First-principles data

| Formula | Space group | System | Functional | Remark | Result |
|---|---|---|---|---|---|
| gaseous VO(NH2)2⁻ | - | triplet, anion of: diamidooxovanadium | ωB97X-D3(BJ) | - | q_Hirshfeld(V) 0.21 e; q_Hirshfeld(O) -0.54 e; lowest charge on any coordinated NH2 group from Hirshfeld population analysis -0.35 e; most positive Hirshfeld partial charge on a single amido (NH₂) ligand -0.32 e; Hirshfeld spin population on the V atom 1.98; Hirshfeld spin population on the O atom -0.07 |
| Cu | Fm-3m | cleavage through a sheet of Al on Cu sites in the (111) plane, 4.52 Al per nm² or 1 per 4 primitive cells of the plane, neutral cell, cut between atomic planes 2.06 Å apart | r2SCAN+rVV10 on r2SCAN geometries | not checked against measurements | relaxed W_sep (total for the two surfaces) 3.51 J m-2 |
| o-HfO2 | Pca21, No. 29 | nitrogen-aluminum pair (N(O)–Al(Hf)), energetically preferred configuration in each charge state | DD-r2SCAN | the supercell may bias an open shell's anisotropy; not checked against measurements | sensitivity of the defect formation energy to biaxial tensile strain in the (001) plane, charge state -1, electron chemical potential at the VBM 39 meV/%; strain sensitivity of the charged-state formation energy at the VBM, q = -1, uniaxial tensile stress along [100], signed per unit tensile strain 2 meV/% |
| gas-phase reaction Si(CH3)2(N(CH3)2)2 + cyclo[NHSiH2NHSiH2] → Si(CH3)2(N(CH3)2)(NHSiH2NHSiH2N(CH3)2) | - | second reactant: a molecular model of a silazane ring of two Si; surface modeled: silicon nitride | ωB97X-D3(BJ) | a structure keeps a stray imaginary mode | second reactant's reacting Si–N bond length 1.73 Å; Si-N Mayer BO (reacting bond, reactant 2) 1.05; q_Hirshfeld(Si) at the reaction site in reactant 2 0.42 e |
| hydroxylated hexagonal La2O3(0001), with 10.0 OH per nm² | - | C atom (in C2H5S; bonded to 3 H and C) of the adsorbed product of the step OH* + EtSH → SEt* + H2O, coverage 0.83 per nm² | HSE06 ΔSCF on r2SCAN+rVV10 geometries | not checked against measurements; one of several forms of this termination; the surface is metastable, as it has a lower form; the product may have lower forms; a little less sure, as it converged slowly | shift in carbon 1s binding energy from that of C bonded to 3 H and C in ethyl mercaptan vapor -1.62 eV |
| alpha-AlF3 | R-3c, No. 167 | substitutional hydrogen on the fluorine site | r2SCAN with HSE06 band edges | the host's gap may be too narrow | transition level (+2/0) above E_v 4.32 eV; transition level (+2/0) below E_c 6.19 eV |
| reaction of [Si(OH)4] with C2H4O3 in water to give [Si(C2H2O3)(OH)2(H2O)] and H2O | - | ligand, in any protonation state: glycolate | ωB97M-V/SMD//B3LYP-D4 with no outer waters | not checked against measurements, and ωB97M-V/SMD's mean absolute error on binding constants is 8.1 log units | log_10 K (25 °C) -4.2; standard reaction Gibbs energy at 25 °C 24.2 kJ/mol |
| isolated neutral Mg–Zn diatomic system | - | lowest-lying state found, measured from the free-atom dissociation limit | scalar-relativistic Hartree-Fock | not checked against measurements | interaction potential at an internuclear distance of 0.2 Å 6885.3 eV; interaction potential at an internuclear distance of 0.25 Å 4390.0 eV; interaction potential at an internuclear distance of 0.3 Å 2869.9 eV; interaction potential at an internuclear distance of 0.35 Å 1942.4 eV; interaction potential at an internuclear distance of 0.4 Å 1359.1 eV; interaction potential at an internuclear distance of 0.45 Å 975.9 eV |
| gas-phase dissociative ionization e⁻ + Zr(iPr)(OMe)3 → Zr(OMe)3⁺ + iPr + 2 e⁻ | - | - | ωB97M-V//ωB97X-D3(BJ) | not checked against measurements | thermochemical threshold E_th(0 K) 8.53 eV |
| pre-reaction complex of the gas-phase protolysis TiF4 + CH3OH → Ti(CH3O)F3 + HF | - | spin-zero state | ωB97X-D3(BJ) | - | hydrogen–fluorine distance for the bond that the reaction forms 2.50 Å; Mayer bond order of the new H–F bond made by the reaction 0.00 |
| diamond cubic Si | Fd-3m | As on Si's site next to interstitial C, charge -1, Cs symmetry, local vibrational mode: the highest of 2 | r2SCAN | - | harmonic isotope shift ν(¹³C) − ν(¹²C) for substitution of the defect C atom -31.6 cm⁻¹ |
| wurtzite-structure GaN with 8.33% of its cation sites occupied by Sc | - | (0001) film, -2% biaxial strain, one Ga44Sc4N48 SQS | r2SCAN+rVV10 | not checked against measurements | ε_11^S (static, ⊥ c) 9.40; clamped static relative permittivity along the c axis 10.70 |
| bare TiSi2(001) in the C54 phase | - | reaction Ru(cymene)(chd) → C16H21Ru* + H* (by C-H scission; Ru(cymene)(chd) = (1,3-cyclohexadiene)(p-cymene)ruthenium), A = 1.57 nm² per cell | r2SCAN+rVV10 | the slab has a lower form | C–H separation at the saddle point for the bond that breaks 1.56 Å; minimum possible magnitude of the transition state's imaginary frequency 638 cm⁻¹; ZPE correction to the transition-state energy, relative to the separated reactants -0.20 eV |
| wurtzite-type Al0.75Sc0.25N containing Si at 12.5% of cation sites and charge-balancing cation vacancies at 4.17% of cation sites | - | zero stress, one Al28Sc12Si6N48 special quasirandom structure (SQS) | LDA | the same calculation in r2SCAN+rVV10 missed its lab check | ε_∞ perpendicular to c 5.22; ion-clamped dielectric constant parallel to c 5.45 |
| Ru/o-Hf0.5Zr0.5O2/Ru stack in short circuit ((111)-oriented Pca2_1 film, (0001)-oriented metal) | - | 6 cation planes thick, ordered alloy, hcp Ru strained to fit the film, abrupt single-domain model, polarization counted from cubic fluorite, with 1/2 O removed and 1/2 F added for each outermost cation at its top interface, polarized toward the top interface | PBEsol on r2SCAN+rVV10 geometries | not checked against measurements | out-of-plane electric field E_z inside the film (negative if antiparallel to P) 0.6 MV/cm |
| freestanding Hf0.5Zr0.5O2 membrane with (-101) faces and 8 cation layers, derived from the monoclinic P21/c polymorph | - | Hf and Zr alternate layer by layer, nitrogen incorporated on each face as 1 × (2 N for 3 O) per 35 Å² | one-shot HSE06 on r2SCAN+rVV10 orbitals and geometries | not checked against measurements | surface energy γ (mean of both faces, relative to the crystal and free NH3 and H2O at 0 K) 3.2 J m-2; E_form referenced to monoclinic P21/c bulk and free molecular NH3 and H2O at 0 K 881.5 meV per cation; energy of the substituted film plus released H2O minus that of the bare film plus consumed NH3, per 3 O replaced by 2 N 3.959 eV; shift in bulk-based ionization potential from the bare-slab value (averaged over both surfaces) 0.27 eV |
| a-SiO2 surface, OH coverage 4.1 nm⁻² | - | etch step (*O)2SiF(OH) + HF(g) + HF(g) → (*O)2SiF2 + HF(g) + H2O(g) (HF replacing OH, with a second HF as the proton's relay), bonded neighbors of one Si in the initial state: F (1.59 Å), O (1.59 Å), O (1.61 Å), O (1.63 Å), lateral cell area 1.45 nm² | transition-state theory on rev-vdW-DF2//r2SCAN+rVV10 | r2SCAN+rVV10 missed its lab check on barriers; one patch of a glass that a learned potential made; one site of one small amorphous model; the products lie above the transition state; the reference surface relaxed to a lower form; the surface is metastable, as it has a lower form | log10 of the surface reaction rate constant in s⁻¹ at 25 °C, from the adsorbed state 3.0; log10 of the surface reaction rate constant in s⁻¹ at 250 °C, from the adsorbed state 6.7; log10 of the surface reaction rate constant in s⁻¹ at 600 °C, from the adsorbed state 8.6 |
| isolated Li atom on substrate-free 1H-MoSe2 single layer with two side-by-side through-thickness Se divacancies | - | adatom at its adsorption site, supercell with 77 sheet atoms | HSE06+rVV10 on r2SCAN+rVV10 geometries | - | HOMO energy relative to the vacuum level on the atom's side -5.51 eV; absolute LUMO level on the vacuum scale, atom side -5.05 eV |
| c-Si (Fd-3m) containing 1.5×10²¹ Bi atoms per cm³ on lattice sites (3.12 at.%) | - | ordered neutral dopants, r2SCAN lattice parameters of the pristine host, site symmetry -43m | r2SCAN | not checked against measurements | avg. NN bond length at the Bi atom 2.626 Å; displacement of the Bi atom from its ideal lattice site 0.00 Å; mean NN distance d_NN of the replaced atom (undoped host) 2.357 Å |
| otherwise H-covered 4H-SiC(11-20) | - | reaction SiHCl3(g) → SiCl3* + H* (dissociative adsorption; SiCl3 goes to the Si atom and H to the C atom) at two bonded surface atoms (bare Si and bare C), 1.07 nm² cell | r2SCAN+rVV10 | - | ZPE shift of the initial-state adsorption energy (before reaction) 0.01 eV; ZPE correction to the reaction energy, separated reactants → product 0.11 eV |
| reaction HI* + O* → OH* + I* on Al-terminated θ-CuAl2(001) | - | - | rev-vdW-DF2 | this method missed its lab check | activation energy E_a (reference: reactants adsorbed separately) 0.12 eV |
| CoCp(CO)2 adsorbed on Ir(111), with a quarter layer of O in fcc hollows (2×2) | - | coverage 0.98 per nm², intact | r2SCAN+rVV10 | partly dissociated, with a bond stretched by over 18%; at best metastable, as a reacted form is lower in r2SCAN+rVV10; a bond of the surface opens | adsorption-induced deformation energy of the surface 2.25 eV; E(adsorbate in adsorbed geometry) − E(relaxed free adsorbate) 3.95 eV; adsorbate-slab interaction energy, excluding deformation energies -8.58 eV; dispersion component of the adsorption energy from the nonlocal correlation functional -0.95 eV |
| reaction cyclo[CCCHCHCHCH]* → CCHCHCHCHC* on Ru/Si-terminated CsCl-type RuSi(110) | - | - | rev-vdW-DF2 | - | C–C distance at the transition state (breaking bond) 2.04 Å; magnitude of the TS imaginary frequency with the slab atoms held fixed 388 cm⁻¹; net Bader charge on the adsorbate in the activated complex -1.75 e; zero-point vibrational energy correction to the forward reaction barrier -0.08 eV |
| homogeneous gas reaction in which SiF4 and Si2H6 swap ligands to yield SiHF3 and SiH3SiH2F | - | - | transition-state theory with Eckart tunneling on ωB97M-V//ωB97X-D3(BJ) | not checked against measurements | log10 of the per-collision reaction probability at 100 °C in the high-pressure limit -27.8; log10 of the per-collision reaction probability at 200 °C in the high-pressure limit -22.8; log10 of the per-collision reaction probability at 300 °C in the high-pressure limit -19.6; log10 of the per-collision reaction probability at 400 °C in the high-pressure limit -17.3 |
| otherwise H-terminated Si(110) | - | reaction Si2H6(g) → SiH3* + SiH3* (dissociative adsorption) at two bonded surface atoms (bare Ge and bare Ge), A = 1.25 nm² per surface cell | RPBE//r2SCAN+rVV10 | not checked against measurements | precursor-state adsorption energy before reaction (negative = bound) 0.24 eV; reaction energy relative to the separated reactants -0.91 eV |
| the aqueous cleavage of the Ge-Ge bond of Ge(GeH3)(OH)2-GeH3 (a cluster model of germanium) by HF2⁻ with NH4⁺ | - | 3 further explicit waters, etchant at 1 mol/L, its parts already together, direct path with no adduct | LC-ωPBE-D3(BJ)/SMD//B3LYP-D4 | this method missed its lab check | G_rel of the reactant complex (RC) at 25 °C, with the infinitely separated reactants set to zero 16.4 kJ/mol; Gibbs free energy change from the isolated reactants to the first transition state, where the germanium–fluorine bond forms and the germanium–germanium bond breaks, at 25 °C 144.9 kJ/mol; intermediate free energy referenced to the free reactants (bond broken, entering group bonded to the centre, 25 °C) 133.5 kJ/mol; Gibbs free energy of the second transition state (H transfer) relative to the separated reactants at 25 °C 129.2 kJ/mol; ΔG of the product complex vs. separated reactants (25 °C) 13.3 kJ/mol |
| P-4m2 Si3Ge with 2.5×10²⁰ As atoms/cm³ occupying 0.694% of the Si positions | - | ordered alloy, periodic array of neutral dopants, site beside 2 Si and 2 Ge, at the undoped r2SCAN lattice, site symmetry mm2, no spin-orbit coupling | r2SCAN | the same calculation in HSE06 missed its lab check; another form is close in energy, and other methods may prefer it | m_opt,∥c (undoped host, RBA, matched electron concentration) 0.328 m₀; in-plane (⊥ c) electron optical mass for the rigid-band host at equal carrier concentration 0.521 m₀ |
| gas-phase protolysis WH2Cp2 + HI → WH2CpI + CpH | - | - | PW6B95-D3(BJ)//ωB97X-D3(BJ) | the same calculation in ωB97M-V missed its lab check on transition metals' reaction enthalpies | ΔH of reaction at 298 K 134.4 kJ/mol |
| surface reaction SiH2Br2_ads → SiH2Br_ads + Br_ads on single-crystal Mo(110) | - | - | optB88-vdW//rev-vdW-DF2 | the same calculation in rev-vdW-DF2 missed its lab check; it probably has a faster way to split; further bonds break past the saddle | E_TS − E_IS, with the adsorbed reactant as initial state 0.09 eV; E_a,app (from the gas-phase reactant) -2.49 eV |
| amorphous Al2O3 with 7.2 OH per nm² | - | surface Al atom (bonded to 5 O, and to F of the adsorbate; 2.0 Å below the adsorbate-free surface's top heavy atom) beside intact adsorbed TaF5, coverage 0.90 per nm² | PBEsol ΔSCF on r2SCAN+rVV10 geometries | its lab check passed, but had no case like this; one small patch, and a learned potential made the glass; the surface is metastable, as it has a lower form; a bond of the surface opens | XPS chemical shift of Al 2p3/2 from the substrate component 0.45 eV |
| the gas-phase dissociative electron attachment e⁻ + PbBr3 → PbBr2 + Br⁻ | - | - | B2GP-PLYP-D3(BJ)//ωB97X-D3(BJ) | not checked against measurements | thermochemical threshold E_th(0 K) -2.41 eV |
| the gas-phase dissociative ionization e⁻ + AsO(OH) → As(OH)⁺ + O + 2 e⁻ | - | - | r2SCAN-D4//ωB97X-D3(BJ) | not checked against measurements | thermochemical threshold E_th(0 K) 14.14 eV |